Calculations on triclinic C₁₀H₁₀FeN₄O₁₀ in P1̄, #2 (at 3 GPa) with B3LYP yield a largest on-site spin moment of 3.564 Bohr magnetons.